| formula | symmetry | method | result |
|---|---|---|---|
| orthorhombic K2Pa2Te5 | Cmce, No. 64 | r2SCAN+rVV10 | electron mass (along b) 0.83 m_e; electron mass (along c) 1.6 m_e; electron mass (along a) 23 m_e |
| tetragonal Lu2MoO6 | I-42m, No. 121 | r2SCAN | electron mass (in the ab plane) 2.0 m_e |
| BiSnF5 | C2/c | r2SCAN | electron mass (along c) 0.42 m_e; electron mass (along b) 0.57 m_e; electron mass (normal to the bc plane) 19 m_e |
| Cu3GeO2(PO4)2 | P21/m | r2SCAN | electron mass (along b) 8.3 m_e; electron mass (at 18° from the normal to the ab plane) 16 m_e; electron mass (at 18° from a) 49 m_e |
| orthorhombic Br7Mg2Tl3 | Cmmm, No. 65 | r2SCAN+rVV10 | electron mass (along b) 0.42 m_e; electron mass (along c) 0.50 m_e; electron mass (along a) 0.55 m_e |
| orthorhombic AmC2NaO6 | Pmc2_1, No. 26 | r2SCAN | electron mass (along a) 3.2 m_e; electron mass (along c) 32 m_e |
| orthorhombic BrClF2Rb4 | Imma, No. 74 | r2SCAN+rVV10 | electron mass (along b) 0.43 m_e; electron mass (along c) 0.44 m_e; electron mass (along a) 0.44 m_e |
| monoclinic ClF6PRb2 | C2/m, No. 12 | r2SCAN | electron mass (at 2° from a) 0.52 m_e; electron mass (across that direction) 0.54 m_e |
| orthorhombic CuGeIrS4 | Imma, No. 74 | r2SCAN | electron mass (along a) 0.45 m_e; electron mass (along c) 0.46 m_e; electron mass (along b) 0.73 m_e |
| MgZnSi2O6 | C2/c | r2SCAN | electron mass (at 14° from the normal to the ab plane) 0.41 m_e; electron mass (along b) 0.51 m_e; electron mass (at 14° from a) 0.55 m_e |
| triclinic C8H7BaNO5 | P-1, No. 2 | r2SCAN+rVV10 | electron mass (at 18° from b) 1.8 m_e; electron mass (at 11° from c) 2.0 m_e; electron mass (at 18° from the normal to the bc plane) 17 m_e |
| KPbCoCl5 | C2/c | r2SCAN+U+rVV10 | electron mass (along b) 10 m_e; electron mass (at 6° from a) 18 m_e |
| tetragonal Cs3P7 | P4_1, No. 76 | r2SCAN+rVV10 | electron mass (in the ab plane) 1.4 m_e; electron mass (along c) 1.6 m_e |
| monoclinic CdCl2IIn | P2_1/m, No. 11 | r2SCAN+rVV10 | electron mass (along b) 0.45 m_e; electron mass (along a) 1.1 m_e; electron mass (normal to the ab plane) 2.5 m_e |
| C14H12BrN5O2 | P-1 | r2SCAN+rVV10 | electron mass (along [10−1]) 2.6 m_e; electron mass (at 5° from b) 34 m_e |
| orthorhombic Al2O5Ra2 | Ima2, No. 46 | r2SCAN | electron mass (along a) 0.29 m_e; electron mass (along b) 0.42 m_e; electron mass (along c) 0.43 m_e |
| rhombohedral Cs2O12Po3Ti | R-3m, No. 166 | r2SCAN | electron mass (in the ab plane) 0.52 m_e; electron mass (along c) 0.39 m_e |
| monoclinic CaF4Mn | C2/c, No. 15 | r2SCAN+U | electron mass (at 3° from [10−1]) 0.54 m_e; electron mass (along b) 0.56 m_e; electron mass (at 20° from [101]) 0.58 m_e |
| rhombohedral AlGe3La9S21 | R3, No. 146 | r2SCAN | electron mass (in the ab plane) 1.4 m_e; electron mass (along c) 0.78 m_e |
| monoclinic Ac2Rb3S6Sc | C2/m, No. 12 | r2SCAN+rVV10 | electron mass (along b) 0.62 m_e; electron mass (at 13° from [101]) 0.66 m_e; electron mass (at 8° from [10−1]) 0.97 m_e |
| monoclinic HI2Np | Cm, No. 8 | r2SCAN+rVV10 | electron mass (normal to the ab plane) 1.8 m_e; electron mass (along a) 3.3 m_e; electron mass (along b) 3.5 m_e |
| EuB4O7 | Pmn21 | r2SCAN | electron mass (along a) 1.2 m_e; electron mass (along c) 1.4 m_e; electron mass (along b) 2.6 m_e |
| orthorhombic Bi2LaO7Ta | Imma, No. 74 | r2SCAN | electron mass (along a) 0.34 m_e; electron mass (along c) 1.4 m_e; electron mass (along b) 3.0 m_e |
| trigonal AlIrO6Sn | P-31c, No. 163 | r2SCAN | electron mass (in the ab plane) 3.2 m_e; electron mass (along c) 31 m_e |
| Rb2MgFeH6 | P-3m1 | r2SCAN | electron mass (in the ab plane) 2.1 m_e; electron mass (along c) 1.1 m_e |
| Mg9Ge5 | R-3 | r2SCAN | electron mass (in the ab plane) 0.24 m_e; electron mass (along c) 0.22 m_e |
| TlCeI4 | C2/m | r2SCAN+rVV10 | electron mass (along b) 8.0 m_e |
| monoclinic NaO2S | P2/c, No. 13 | r2SCAN | electron mass (at 3° from [101]) 0.71 m_e; electron mass (along [10−1]) 13 m_e; electron mass (along b) 14 m_e |
| Sr3InN3 | P63/m | r2SCAN | electron mass (in the ab plane) 0.20 m_e; electron mass (along c) 0.33 m_e |
| La5Y3O12 | I212121 | r2SCAN | electron mass (along b) 0.67 m_e; electron mass (along a) 0.68 m_e; electron mass (along c) 0.71 m_e |
| orthorhombic Na2O2Pt | Immm, No. 71 | r2SCAN | electron mass (along a) 0.55 m_e; electron mass (along c) 1.2 m_e; electron mass (along b) 2.6 m_e |
| trigonal AlF6LiZn | P-31c, No. 163 | r2SCAN | electron mass (in the ab plane) 0.60 m_e; electron mass (along c) 0.70 m_e |